## MoN (Pnma, no. 62), He bound to the N vacancy
RPBE on rescaled r²SCAN geometries results
remark: not checked against measurements
log₁₀ c_v for 50% He trapping at 100 °C (c_v in vacancies per host atom): -14.7
log₁₀ c_v for 50% He trapping at 400 °C (c_v in vacancies per host atom): -8.6
log₁₀ c_v for 50% He trapping at 800 °C (c_v in vacancies per host atom): -5.8

## O2Ru (P4_2/mnm, no. 136), He bound to the O vacancy
r²SCAN+rVV10 on rescaled r²SCAN geometries results
remark: not checked against measurements; run without spin, though r2SCAN would give the crystal moments; it has a very soft mode at the vacancy, so its vibrations are rough
log₁₀ c_v for 50% He trapping at 100 °C (c_v in vacancies per host atom): -20.3
log₁₀ c_v for 50% He trapping at 400 °C (c_v in vacancies per host atom): -11.7
log₁₀ c_v for 50% He trapping at 800 °C (c_v in vacancies per host atom): -7.7